Calculated properties

Q: What does a calculation of effective masses (r2SCAN on HSE06's structure, without spin-orbit coupling) give for CaMgCu₂As₂ (No. 129)?
A: The effective electron mass mn* in the direction of lowest mass is 0.67 mₑ, the largest principal value of the conduction-band effective mass tensor is 1.27 mₑ, the conduction-band density of states effective mass is 1.85 mₑ, the splitting between the lowest and next conduction bands at the conduction band minimum is 0.03 eV, the minimum energy separation to the next conduction band for states near the CBM is 0.00 eV and the avg. mh* is 0.22 mₑ.

Task: estimate the r²SCAN result for ThNF (No. 166).
Answer: volume 15.7 Å3/atom

Q: What does r²SCAN give for BaIrSnF (P4/nmm)?
A: The theoretical Eg is 0.00 eV.

Q: What does r2SCAN+rVV10 give for CsK₂Au₃Bi₂ (No. 166)?
A: The volume is 31.9 Å3/atom.

Q: What does r²SCAN give for Cs₂TlSrBr₅ (No. 140)?
A: The ρ_calc is 4.29 g/cm³, the signed distance to the hull of all other phases (positive above) is 147 meV atom⁻¹ and the cohesive energy per atom is 3.12 eV atom⁻¹.

Q: What does PBE give for Mn₂O₇ (No. 35) (ISPIN = 1)?
A: The ρ_calc is 1.78 g/cm³ and the cohesive energy per atom is 4.39 eV atom⁻¹.

Task: estimate the r2SCAN+U result for Mn₂CrI₇ (No. 5).
Answer: volume 41.8 Å3/atom

Task: estimate the PBE result for TaNb₂S₆ (No. 162).
Answer: ρ_calc 4.66 g/cm³, signed distance to the hull of all other phases (positive above) 25 meV atom⁻¹, cohesive energy per atom 5.53 eV atom⁻¹ and N(EF) 0.62 per eV per atom

Q: What does PBE give for trigonal K₂GeF₆?
A: The magnetic moment is 0.00 Bohr magnetons per atom.

Q: What does r2SCAN+U give for Mn₂CrF₆ (No. 14)?
A: The heat of formation is -2.85 eV atom⁻¹.

Q: What does HSEsol give for LuCuMgS₃ (No. 63)?
A: The magnetic moment is 0.00 Bohr magnetons per atom.

Task: estimate the r²SCAN result for Cu₂MgSiS₄ (No. 31).
Answer: bulk modulus B 80 GPa